Simulation summary

LAK run on Pd in Fm-3m, -2% biaxial strain in the (001) plane finished: theoretical band-gap energy = 0.00 eV; vs measured: unstrained Pd (Fm-3m): band gap 0 eV (a metal, no gap)
PET-MAD-S 1.6 (machine-learned potential) run on Ge₄InBi₃Te₁₀ in Pm, No. 6 finished: E_form = -0.13 eV atom⁻¹
DFT (PBEsol) run on TiGd₂N₃ in Immm, No. 71, -1% biaxial strain in the (100) plane finished: longest center-to-vertex distance in the Ti coordination polyhedron = 2.335 Å, (100) out-of-plane strain = 0.629 %
DFT-LDA run on titanium monosilicide in Cmmm, No. 65, +4.5% biaxial strain in the (001) plane (remark: without LO-TO splitting) finished: highest Γ-point phonon frequency = 359 cm-1
HSE06 hybrid DFT run on HfCuLi₂NaSe₄ in P4̄2m, No. 111 finished: theoretical band-gap energy = 3.28 eV
DFT-LDA run on TaWMo in Fmm2, +3% biaxial strain in the (001) plane finished: theoretical band-gap energy = 0.00 eV
DFT (PBE) run on Bi3Sb3Se2STe6, sheet, +3% uniaxial strain in its plane, at right angles to a shortest lattice vector (remark: doubtful) finished: conduction band minimum below the vacuum level = 5.05 eV
DFT-LDA run on Sn₂MoNbS₈ in Pmm2, No. 25, +2.25% biaxial strain in the (010) plane (remark: doubtful: it includes the strain energy of another functional's geometry) finished: strain energy per atom = 10.96 meV/atom
TPSS run on Ni₆PtFe in Pmm2, No. 25 finished: near-Fermi-level density of states (DOS, window half-width ≈ 0.2 eV) = 1.276 states/eV per atom, spin polarization ratio near the Fermi energy = -72.55 %, largest single-site spin moment (m_max) = 2.974 Bohr magnetons
DFT (PBE) run on niobium(III) nitride in I4₁md, No. 109 finished: frequency of the lowest Γ-point optical mode (negative values denote imaginary frequencies) = 212.7 cm-1
SevenNet-l3i5 (machine-learned potential) run on Zr₃HfSe₈ in P1, No. 1 finished: E_form = -1.22 eV atom⁻¹
HSE06@PBE run on Ge₄N₄OS in Cm, No. 8, -2% biaxial strain in the (001) plane finished: theoretical band-gap energy = 4.23 eV